When the reaction In-O-H* + ZnEt2 → In-O-ZnEt* + C2H6 (next cycle's ligand exchange; following O-H* + InMe3 → O-InMe2* + CH4 and then O-InMe2* + H2O → O-InMe(OH)* + CH4 and then O-InMe(OH)* + H2O → O-In(OH)2* + CH4; the grafted In is bonded to one O and one OH of the surface) on α-cristobalite SiO2(101) with 4.9 single silanols per nm² (1.63 nm² cell) is calculated with transition-state theory on HSE06-D3(BJ)//r2SCAN+rVV10 (remark: r2SCAN+rVV10 missed its lab check on barriers; the starting surface has a lower form), the log10 of the rate of crossing the barrier in s⁻¹ (from the gas at 1 Torr, per free site, 100 °C) is -0.1, the log10 of the rate of crossing the barrier in s⁻¹ (from the gas at 1 Torr, per free site, 200 °C) is -0.1, the log10 of the rate of crossing the barrier in s⁻¹ (from the gas at 1 Torr, per free site, 300 °C) is -0.1, the log10 of the rate of crossing the barrier in s⁻¹ (from the gas at 1 Torr, per free site, 400 °C) is -0.1, the log10 of the rate constant of crossing the barrier in s⁻¹ (from the adsorbed state, 100 °C) is 2.5 and the log10 of the rate constant of crossing the barrier in s⁻¹ (from the adsorbed state, 200 °C) is 4.5.
When the etch step (*Ge)GeF3 + H(g) → *Ge• + GeHF3(g) (H• breaking the last Ge-Ge back bond; once the site has reacted with 2 F2) on mono-F-terminated Ge(110), one F per top-layer Ge (1.36 nm² cell) is calculated with transition-state theory on r2SCAN+rVV10 (remark: this method missed its lab check on barriers; a barrierless path may exist; semilocal DFT tends to lower or remove radicals' barriers), the log10 of the rate of crossing the barrier in s⁻¹ (from the gas at 1 Torr, per free site, 25 °C) is -1.7, the log10 of the rate of crossing the barrier in s⁻¹ (from the gas at 1 Torr, per free site, 250 °C) is 1.2 and the log10 of the rate of crossing the barrier in s⁻¹ (from the gas at 1 Torr, per free site, 600 °C) is 2.8.